Calculated properties

| Crystal | Space group | System | Method | Result |
|---|---|---|---|---|
| HfZr2N | Immm, orthorhombic | under biaxial strain of +0.75% in the (001) plane | TM | computed energy band gap 0.00 eV |
| LaLu5Ru4Ni2 | I4/mmm, tetragonal | - | PBEsol | computed energy band gap 0.00 eV |
| ZrPtS4 | P2/m, monoclinic | -1% strain applied along the [001] axis | HSE06+D3 | computed lowest direct bandgap 1.832 eV; strain energy 0.650 meV per atom; uniaxial tensile stress (negative in compression) -0.908 GPa |
| AuAg4CuSn4 | Pm, monoclinic | 2 GPa | SCAN | computed energy band gap 0.00 eV |
| UCo2Si2 | Fmmm, orthorhombic | under biaxial strain of +3% in the (001) plane | PBEsol | magnetic moment per atom 0.24 μ_B/atom |
| Zn3HfSnO7 | I4mm | - | MACE-MPA-0 (machine-learned potential) | volume per atom 13.1 Å^3/atom |
| SrLaVO4 | Cmcm | - | r2SCAN | magnetic moment per atom 0.29 μ_B/atom |
| Ta4V6GeSi | P-3m1 | - | r2SCAN | volume per atom 14.8 Å^3/atom |
| Rb2CaMgBi2 | P-4m2, tetragonal | - | optB88-vdW | hole effective mass mh* harmonically averaged over directions 0.692 m₀; arithmetic mean of the Voigt and Reuss shear moduli 11.21 GPa; Young's modulus E in the Hill approximation 28.34 GPa; elastic constant C11 39.93 GPa; elastic constant C12 9.36 GPa |
| Cr3S4 | R-3, rhombohedral | 8 GPa | rSCAN | density of states within about 0.4 eV of the Fermi energy 0.580 states/eV per atom |
| Sr3Bi2O4Te2 | R-3m, rhombohedral | - | rVV10 | hole effective mass mh* harmonically averaged over directions 0.221 m₀ |
| Fe2CoNi3 | P2/m, monoclinic | - | PET-OMat-S (machine-learned potential) | formation energy from the elements -0.05 eV per atom |